Calculated properties

Within r²SCAN, Cu2GaAlSe4 in P2221 is found to have a calculated density of 5.16 g/cm3, a formation energy ΔE_cp relative to the most competing phases of 1 meV/atom and a crystal binding energy relative to isolated atoms of 3.70 eV per atom. Fe3InGe2 in P6/mmm was studied in r²SCAN, where its calculated density equals 7.61 g/cm3, its formation energy ΔE_cp relative to the most competing phases equals 58 meV/atom, its crystal binding energy relative to isolated atoms equals 4.02 eV per atom and its DOS at E_F equals 0.35 per eV per atom. Sr8Pd23RuO32 in I-4m2 was studied in r²SCAN, where its calculated density equals 7.82 g/cm3, its formation energy ΔE_cp relative to the most competing phases equals 20 meV/atom, its crystal binding energy relative to isolated atoms equals 4.52 eV per atom and its DOS at E_F equals 0.17 per eV per atom. Within r²SCAN, Nb3V2Ge3 in P63/mcm is found to have a calculated density of 8.05 g/cm3, a formation energy ΔE_cp relative to the most competing phases of 25 meV/atom, a crystal binding energy relative to isolated atoms of 5.53 eV per atom and a DOS at E_F of 0.59 per eV per atom. Within r2SCAN+U, Co8GaB15O32 in P1 is found to have a calculated density of 4.46 g/cm3 and a formation energy ΔE_cp relative to the most competing phases of 75 meV/atom. Within r2SCAN+U, Mg3Co3(AsO4)4 in P-1 is found to have a calculated density of 4.61 g/cm3 and a formation energy ΔE_cp relative to the most competing phases of -4 meV/atom. Within r2SCAN+U, Sr2MnSbO6 in I4/m is found to have a calculated density of 5.95 g/cm3 and a formation energy ΔE_cp relative to the most competing phases of -23 meV/atom. PuNi2Ga in Pmma was studied in r²SCAN, where its calculated density equals 11.04 g/cm3, its formation energy ΔE_cp relative to the most competing phases equals 1 meV/atom, its crystal binding energy relative to isolated atoms equals 4.28 eV per atom and its DOS at E_F equals 0.61 per eV per atom. Within r²SCAN, MnZr27Te26 in P-6m2 is found to have a calculated density of 7.41 g/cm3, a formation energy ΔE_cp relative to the most competing phases of 53 meV/atom, a crystal binding energy relative to isolated atoms of 4.95 eV per atom and a DOS at E_F of 0.17 per eV per atom. FeIn31Sn16Se16 in P2 was studied in r2SCAN+rVV10, where its calculated density equals 5.45 g/cm3, its formation energy ΔE_cp relative to the most competing phases equals 79 meV/atom, its crystal binding energy relative to isolated atoms equals 3.16 eV per atom and its DOS at E_F equals 0.01 per eV per atom. Cu3AsS4 in P-43m was studied in r²SCAN, where its calculated density equals 3.61 g/cm3, its formation energy ΔE_cp relative to the most competing phases equals 299 meV/atom and its crystal binding energy relative to isolated atoms equals 3.30 eV per atom. Measurements on Cu3AsS4 (enargite, Pmn21) find a density of 4.5 g/cm³. Within r2SCAN+rVV10, monoclinic NiP2 is found to have a calculated density of 4.60 g/cm3, a formation energy ΔE_cp relative to the most competing phases of 32 meV/atom and a crystal binding energy relative to isolated atoms of 4.42 eV per atom. Measurements on NiP2 (C2/c) find a density of 4.62 g/cm³. Within r²SCAN, Hf4NbC5 in R-3m is found to have a calculated density of 11.78 g/cm3, a formation energy ΔE_cp relative to the most competing phases of 7 meV/atom, a crystal binding energy relative to isolated atoms of 8.00 eV per atom and a DOS at E_F of 0.21 per eV per atom. chalcopyrite CdGeP2 in I-42d was studied in r²SCAN, where its calculated density equals 4.56 g/cm3, its formation energy ΔE_cp relative to the most competing phases equals -18 meV/atom and its crystal binding energy relative to isolated atoms equals 3.10 eV per atom. Experiment gives it a density of 4.48 g/cm³ (chalcopyrite). Within r²SCAN, Ti3Ni4Si4 in Immm is found to have a calculated density of 5.79 g/cm3, a formation energy ΔE_cp relative to the most competing phases of 3 meV/atom, a crystal binding energy relative to isolated atoms of 5.46 eV per atom and a DOS at E_F of 0.17 per eV per atom. Ni2Zn5 in P4/mbm was studied in r²SCAN, where its calculated density equals 8.03 g/cm3, its formation energy ΔE_cp relative to the most competing phases equals 40 meV/atom, its crystal binding energy relative to isolated atoms equals 2.53 eV per atom and its DOS at E_F equals 0.37 per eV per atom. BaTiO3 in Amm2 was studied in r2SCAN+rVV10, where its calculated density equals 6.04 g/cm3, its formation energy ΔE_cp relative to the most competing phases equals -48 meV/atom and its crystal binding energy relative to isolated atoms equals 6.63 eV per atom. Measurements on BaTiO3 (P4mm) find a density of 6.017 g/cm³ (theoretical (fully dense) density). Within r²SCAN, In3AlAs4 in I-42m is found to have a calculated density of 5.18 g/cm3, a formation energy ΔE_cp relative to the most competing phases of 4 meV/atom and a crystal binding energy relative to isolated atoms of 3.23 eV per atom. Within r²SCAN, ScTiO in P3m1 (no spin) is found to have a calculated density of 4.39 g/cm3, a crystal binding energy relative to isolated atoms of 5.83 eV per atom and a DOS at E_F of 0.933 per eV per atom. Within r²SCAN, KYP2O7 in C2/c is found to have a calculated density of 3.11 g/cm3 and a crystal binding energy relative to isolated atoms of 5.78 eV per atom. CdZn2O3 in Cc was studied in r²SCAN, where its calculated density equals 6.15 g/cm3, its formation energy ΔE_cp relative to the most competing phases equals 47 meV/atom and its crystal binding energy relative to isolated atoms equals 3.55 eV per atom. Within r²SCAN, AgBi2As in P4mm is found to have a calculated density of 9.41 g/cm3, a formation energy ΔE_cp relative to the most competing phases of 150 meV/atom, a crystal binding energy relative to isolated atoms of 2.44 eV per atom and a DOS at E_F of 0.32 per eV per atom. Within r²SCAN, Li2AcCu9 in R-3m is found to have a calculated density of 7.55 g/cm3, a formation energy ΔE_cp relative to the most competing phases of 36 meV/atom, a crystal binding energy relative to isolated atoms of 3.53 eV per atom and a DOS at E_F of 0.39 per eV per atom. CaNiGe2 in Cmcm was studied in r²SCAN, where its calculated density equals 5.56 g/cm3, its formation energy ΔE_cp relative to the most competing phases equals -12 meV/atom, its crystal binding energy relative to isolated atoms equals 4.19 eV per atom and its DOS at E_F equals 0.42 per eV per atom.